First-principles data

HSE06 predicts that the (11-20) surface of Zr2C (R-3m) (6.6 Å film) has a density of states within about 0.2 eV of the Fermi level of 0.623 states/eV per atom.
r2SCAN gives MgScRhPd (F-43m) a density of states within about 0.2 eV of the Fermi level of 0.481 states/eV per atom and a mean Fermi velocity of 4.252 10⁵ m/s.
r2SCAN+SOC gives a (11-20)-oriented surface of Sc2ZrN2 (scandium zirconium nitride) (R-3m, rhombohedral) (6.4 Å thick) a density of states within about 0.2 eV of the Fermi level of 0.614 states/eV per atom.
PBEsol predicts that a (10-10)-oriented surface of Ca-Mg compound CaMg3 (P6_3/mmc, hexagonal) (11.7 Å thick) (remark: doubtful) has a density of states within about 0.2 eV of the Fermi level of 0.650 states/eV per atom.
HSE06 predicts that SrPdMnGe2 (strontium palladium manganese germanide) (I-4m2, tetragonal) has a density of states within about 0.2 eV of the Fermi level of 0.332 states/eV per atom, a spin polarisation near the Fermi level of 22.59 % and a largest spin moment on one atom of 4.053 μB.
HSE06 predicts that a (11-20)-oriented surface of Mo2CSi (P-6m2, hexagonal) (7.4 Å thick) has a density of states within about 0.2 eV of the Fermi level of 0.405 states/eV per atom.
r2SCAN+SOC predicts that a (100)-oriented surface of Ta-Ir compound TaIr (Pmma, orthorhombic) (6.9 Å thick) has a density of states within about 0.2 eV of the Fermi level of 1.124 states/eV per atom.
r2SCAN+D3(BJ) predicts that a (110)-oriented surface of Zr-V-Ru compound ZrV4Ru5 (P4/mmm, tetragonal) (8.4 Å thick) has a density of states within about 0.2 eV of the Fermi level of 0.850 states/eV per atom.